According to r²SCAN+D3(BJ), Ta-site vanadium (site 2 of 2) in 4Hb-tantalum diselenide (P6_3/mmc, no. 194) (x_V = 25%) (remark: doubtful) has a cell parameter along the c axis of 25.11 Å.